rev-vdW-DF2 gives the reaction SiF3CH3* → CH3* + SiF3* on Ru(0001) (remark: this method missed its lab check) a transition-state energy relative to the adsorbed reactant of 0.77 eV and a transition-state energy referenced to the vapor-phase reactant of 0.47 eV.